DFT results

According to PBEsol on HSE06 geometries, a Fe_Al center in AlN (charge +1, spin 2, about C3v symmetry, nucleus: Al with 4 N at 1.89 Å, 5.01 Å from the atom with the most spin) has a ²⁷Al quadrupolar coupling constant of 0.48 MHz and an atomic spin population (Voronoi partitioning) of 0.001 electrons.